tetragonal (P42/nmc) phase of ZrO2 doped with Ga on 6.25% of cation sites, with 1.56% of the O sites vacant for charge compensation, cell and ions relaxed to zero stress, single Zr30Ga2O63 SQS cell by DFT (LDA) (remark: the same calculation in r2SCAN+rVV10 missed its lab check) → one third of the trace of the static dielectric tensor at fixed strain 36.0, smallest eigenvalue of the static εr tensor at zero strain change 21.6, middle eigenvalue of the static dielectric tensor at fixed strain 41.2, ε_max^S (static, largest principal value) 45.1
uncharged aqueous species [WOF3(OH)(H2O)], distorted octahedral singlet complex by ωB97M-V/SMD//B3LYP-D4 with no outer waters → energy of the highest occupied molecular orbital -12.179 eV, E(LUMO) (may correspond to a diffuse state) -0.556 eV, solvation energy ΔE_solv in implicit solvent -99.8 kJ/mol, molecular dipole moment 9.75 D
wurtzite GaN with Mg on 18.8% of the cation sites and compensating vacancies on 6.25% of the N sites, stress-free, one quasi-random Ga39Mg9N45 cell by DFT-HSE06 (remark: not checked against measurements) → static dielectric constant perpendicular to c at fixed strain 9.02, static k value along c at fixed strain 10.02
amorphous SiO2 surface with 1.4 free OH/nm², etch step (*O)3Si(OH) + HF(g) → (*O)2SiF(OH) + *OH (HF breaking the Si-O back bond), Si site with initial Si-O bond lengths of 1.62, 1.63, 1.65 and 1.66 Å, cleavage of the 1.66 Å bond, 1.45 nm² surface cell by r2SCAN+rVV10 (remark: one patch of a glass that a learned potential made; one site of one small amorphous model; the surface is metastable, as it has a lower form) → barrier ZPE correction (referenced to the adsorbed initial state) -0.05 eV, ZPE correction to ETS (referenced to the separated reactants) 0.02 eV, zero-point energy correction to the adsorption energy prior to reaction 0.07 eV, ZPE correction to the reaction energy (separated reactants → product) 0.10 eV
Sb solute at the Σ5(310)[001] STGB in fcc Cu, preferred segregation site, areal solute density 1/0.81 nm⁻² by DFT-r2SCAN → shortest Sb-Cu distance from the solute 2.67 Å, Q_Bader(Sb solute) 0.13 e, Sb solute Voronoi volume 15.3 Å3
P-doped silica glass (PSG, atomic P/Si = 1/8, Si32P4O74 supercell), one CO2 molecule, site of lowest insertion energy in one supercell, nearest atom of the unperturbed glass 2.98 Å from its center, tightest contact C–O 2.97 Å by r2SCAN+rVV10 (remark: not checked against measurements; the glass is a bond-switching model) → ΔE_sol (free gas → dissolved state, negative if exothermic) -0.54 eV, ZPE correction to the solution energy 0.02 eV
magnesium- and molybdenum-codoped wurtzite AlN, with 25% and 8.33% of cation sites occupied, respectively, σ = 0, Al32Mg12Mo4N48 SQS (one configuration), lowest path found for P reversal of 48 f.u., no constraint on the path by r2SCAN+rVV10 → cell volume per cation at the saddle point 22.78 Å3, c/a (TS) 1.576, calculated bandgap (at the transition state) 0.32 eV
isolated neutral P–Ga diatomic system, state: lowest found, energy reference: free atoms by scalar-relativistic Hartree-Fock (remark: not checked against measurements) → interaction potential at an internuclear distance of 0.2 Å 8835.3 eV, interaction potential at an internuclear distance of 0.25 Å 5525.3 eV, interaction potential at an internuclear distance of 0.3 Å 3598.0 eV, interaction potential at an internuclear distance of 0.35 Å 2418.3 eV, interaction potential at an internuclear distance of 0.4 Å 1690.0 eV, interaction potential at an internuclear distance of 0.45 Å 1226.2 eV
clean α-Al2O3(0001) surface, F atom (bonded to Si; one of 2 alike) of intact adsorbed SiF4, at a coverage of 0.73/nm² by r2SCAN+rVV10 (remark: partly dissociated, with a bond stretched by over 18%; a bond of the surface opens) → interatomic distance between bonded F and Si atoms 1.57 Å, height z (z = 0 at the top heavy atom of the adsorbate-free surface) 2.8 Å
W (Im-3m, cubic), biaxial tension, εxx = εyy, σzz = 0, z ⊥ (100) by DFT-PBEsol → mean in-plane true stress σ∥ (biaxial ε = 9%) 33.7 GPa, mean in-plane true stress σ∥ (biaxial ε = 9.5%) 32.5 GPa, mean in-plane true stress σ∥ (biaxial ε = 10%) 29.2 GPa
gas-phase DEA reaction ReO2F + e⁻ → ReOF⁻ + O by B2GP-PLYP-D3(BJ)//ωB97X-D3(BJ) (remark: not checked against measurements) → thermodynamic threshold (T = 0 K) 4.88 eV
(10-10)-oriented 180° wall in LiNbO3 (R3c), X wall, +1% biaxial strain perpendicular to the polar axis by r2SCAN+rVV10 → mean bond distance around Li atoms in the domain interior 2.152 Å, mean bond distance around Nb atoms in the domain interior 2.006 Å, average bond length of Li at the domain wall 2.175 Å, average bond length of Nb at the domain wall 1.995 Å, Li mean bond length (moving domain wall, transition state) 2.161 Å, Nb mean bond length (moving domain wall, transition state) 1.994 Å
amorphous 1:3:6 indium-gallium-zinc oxide, Ga atom (neighbours O at 1.78, 1.78 and 1.86 Å; nearest metal Zn at 3.03 Å; 1.82 Å from the defect) with the most spin in its sphere at an O vacancy (charge +1; the missing O was bonded to 1 Ga and 3 Zn; nearest metals Ga at 1.8 Å, Zn at 1.9 Å, Zn at 2.1 Å, Zn at 2.6 Å and Zn at 3.3 Å) by HSE06 on r2SCAN geometries (remark: a learned potential made the glass; this form is never the stable one in HSE06) → s-orbital spin population in the atom's PAW sphere 0.032 electrons, p-orbital spin population in the atom's PAW sphere 0.057 electrons, d component of the site-projected spin magnetisation (PAW sphere) 0.017 electrons
reaction Ir(EtCp)(cod)* → Ir(cyclo[C(CHCH3)CHCHCHCH])(cod)* + H* on Ir(211), cod: 1,5-cyclooctadiene by harmonic transition-state theory on RPBE//rev-vdW-DF2 → log10 of the rate constant of the forward reaction in s⁻¹ at 200 °C 5.6, log10 of the rate constant of the forward reaction in s⁻¹ at 300 °C 7.0, log10 of the rate constant of the forward reaction in s⁻¹ at 400 °C 8.0, lg(k_rev/s⁻¹) at 300 °C, site-normalised, unit coverages -5.8, log₁₀ of the surface reaction probability per collision from the gas phase at 300 °C -7.6
the reaction BH2OC(CH3)(CHC(CH3)(O))* → BHOC(CH3)(CHC(CH3)(O))* + H* on Ru(10-15) by harmonic transition-state theory on RPBE//rev-vdW-DF2 → log10 of the rate constant of the forward reaction in s⁻¹ at 200 °C 13.0, log10 of the rate constant of the forward reaction in s⁻¹ at 300 °C 13.1, log10 of the rate constant of the forward reaction in s⁻¹ at 400 °C 13.1, lg(k_rev/s⁻¹) at 300 °C, site-normalised, unit coverages 8.3, log₁₀ of the surface reaction probability per collision from the gas phase at 300 °C 0.0
the reaction WOF4* + Si* → WOF3* + SiF* on Si-terminated tetragonal WSi2(112) by optB88-vdW//rev-vdW-DF2 (remark: this method puts whole depositions too far uphill; the surface itself rearranges) → reaction energy at infinite separation of the adsorbed species -1.68 eV